We ran HSE06 on r2SCAN geometries on an O atom (bonded to 3 Ga; to 4 Ga without the defect; 2.64 Å from the defect) at an O vacancy holding two H (charge +2; as one H on metal and a hydroxyl; the missing O was bonded to 3 Ga; nearest metals Ga at 1.8 Å, Ga at 2.4 Å, Ga at 2.8 Å, Ga at 2.9 Å and Ga at 3.1 Å) in amorphous phase of In-Ga-Zn-O with 1:4:1 cation stoichiometry (remark: such values missed their lab check; a learned potential made the glass) and found that its quadrupole coupling C_Q of ¹⁷O is -2.60 MHz.

When the removal of one surface atom as SiF(g) on 4H-SiC(0001), with one H on each top Si atom, after adsorbing 1.0 HF per nm² (surface unit cell of 0.98 nm²) is calculated with rev-vdW-DF2//r2SCAN+rVV10 (remark: not checked against measurements; a rebuilt layer, which a real surface needn't reach; an upper bound; on the hexagonally stacked one of this polytype's two terraces), the removal energy (at the easiest site found, with any ligands taken from the surface) is 9.35 eV.

We ran HSE06 + transition-state theory with r2SCAN prefactors on interstitial H in a non-crystalline In-Ga-Zn mixed oxide (In:Ga:Zn = 1:3:6 by moles of metal) (154-atom supercell, sample 4) (remark: a learned potential made the glass; the activation energy is too high, to judge by measurements) and found that its log10 of the defect's diffusivity in cm²/s (at 100 °C, Fermi level at the conduction band minimum, with trapping at charge -1) is -18.6, its log10 of the defect's diffusivity in cm²/s (at 200 °C, Fermi level at the conduction band minimum, with trapping at charge -1) is -14.7, its log10 of the defect's diffusivity in cm²/s (at 300 °C, Fermi level at the conduction band minimum, with trapping at charge -1) is -12.2 and its log10 of the defect's diffusivity in cm²/s (at 400 °C, Fermi level at the conduction band minimum, with trapping at charge -1) is -10.4.

When tetragonal (P42/nmc) ZrO2 doped with 6.25 at.% Ge (cation basis) (film constrained in plane to the (001) net of the polar phase, biaxially strained by +2%, own lowest-energy orientation, alloy modeled by one Zr30Ge2O64 SQS) is calculated with r²SCAN (remark: not checked against measurements; the tetragonal cell is distorted, and is tetragonal only on average), the theoretical band gap (counting any defect levels) is 4.54 eV.